| Formula | Space group | Theory | Remark | Result |
|---|---|---|---|---|
| Fe3 H6 K1 O14 S2 | R-3m, no. 166 | r2SCAN+U | - | gap slope with pressure -28.0 meV/GPa; computed gap slope with log volume 1.36 eV; computed least direct gap slope with log volume 1.43 eV; log moment slope with log volume 0.04; hydrostatic bulk modulus 48.6 GPa |
| Ag1 Cr3 O8 | C2/m, no. 12 | r2SCAN+U | - | gap slope with pressure -47.4 meV/GPa; computed gap slope with log volume 2.00 eV; computed least direct gap slope with log volume 2.06 eV; log moment slope with log volume -0.03; hydrostatic bulk modulus 42.2 GPa |
| Cs1 F3 Sn1 | Pnma, no. 62 | r2SCAN meta-GGA | - | gap slope with pressure -3.7 meV/GPa; computed gap slope with log volume 0.05 eV; computed least direct gap slope with log volume 0.14 eV; hydrostatic bulk modulus 13.8 GPa |
| O3 Sc1 Y1 | Ibca, no. 73 | r2SCAN meta-GGA | - | gap slope with pressure 16.4 meV/GPa; computed gap slope with log volume -2.66 eV; computed least direct gap slope with log volume -2.86 eV; hydrostatic bulk modulus 162 GPa |
| Mn1 O12 Sc6 | R-3, no. 148 | r2SCAN+U | - | gap slope with pressure -1.9 meV/GPa; computed gap slope with log volume 0.35 eV; computed least direct gap slope with log volume 0.47 eV; log moment slope with log volume 0.39; hydrostatic bulk modulus 188 GPa |
| sternbergite (AgFe2S3) | Cmce | r2SCAN meta-GGA | - | gap slope with pressure -27.6 meV/GPa; computed gap slope with log volume 0.98 eV; computed least direct gap slope with log volume 0.98 eV; log moment slope with log volume 0.29; hydrostatic bulk modulus 35.4 GPa |
| I6 K2 Pt1 | P4/mnc, no. 128 | r2SCAN+rVV10 | - | gap slope with pressure -62.9 meV/GPa; computed gap slope with log volume 1.06 eV; computed least direct gap slope with log volume 1.08 eV; hydrostatic bulk modulus 16.8 GPa |
| Ba5Sm8Mn4O21 | I4/m | r2SCAN+U | 4f levels left out; 4f moments left out | gap slope with pressure -32.5 meV/GPa; computed gap slope with log volume 3.88 eV; computed least direct gap slope with log volume 3.89 eV; log moment slope with log volume 0.05; hydrostatic bulk modulus 119 GPa |
| Nb1 O4 Sb1 | P-1, no. 2 | r2SCAN meta-GGA | - | gap slope with pressure -7.1 meV/GPa; computed gap slope with log volume 0.44 eV; computed least direct gap slope with log volume 0.70 eV; hydrostatic bulk modulus 61.0 GPa |
| CrVS4 | P-6m2 | r2SCAN+rVV10 | - | gap slope with pressure -94.3 meV/GPa; computed gap slope with log volume 3.22 eV; log moment slope with log volume 0.73; hydrostatic bulk modulus 34.2 GPa |
| Ag2ZnSiS4 | Pc | r2SCAN meta-GGA | - | gap slope with pressure 48.9 meV/GPa; computed gap slope with log volume -3.27 eV; computed least direct gap slope with log volume -3.12 eV; hydrostatic bulk modulus 66.8 GPa |
| Ba1 Mn1 Te3 Zn1 | Cmcm, no. 63 | r2SCAN+rVV10 | - | gap slope with pressure -45.0 meV/GPa; computed gap slope with log volume 1.63 eV; computed least direct gap slope with log volume 1.63 eV; log moment slope with log volume 0.09; hydrostatic bulk modulus 36.1 GPa |
| Cl6 Mo1 Tl2 | I4/mmm, no. 139 | r2SCAN+U+rVV10 | - | gap slope with pressure -86.5 meV/GPa; computed gap slope with log volume 2.10 eV; computed least direct gap slope with log volume 1.05 eV; log moment slope with log volume 0.05; hydrostatic bulk modulus 24.3 GPa |
| As5 Ba2 In5 | Pnma, no. 62 | r2SCAN+rVV10 | - | gap slope with pressure 9.0 meV/GPa; computed gap slope with log volume -0.42 eV; computed least direct gap slope with log volume -0.42 eV; hydrostatic bulk modulus 46.8 GPa |
| BaSi7N10 | Pc | r2SCAN meta-GGA | - | gap slope with pressure 6.8 meV/GPa; computed gap slope with log volume -1.19 eV; computed least direct gap slope with log volume -2.10 eV; hydrostatic bulk modulus 176 GPa |
| NH4F-III | - | r2SCAN+rVV10 | - | gap slope with pressure 136 meV/GPa; computed gap slope with log volume -7.74 eV; computed least direct gap slope with log volume -7.74 eV; hydrostatic bulk modulus 56.9 GPa |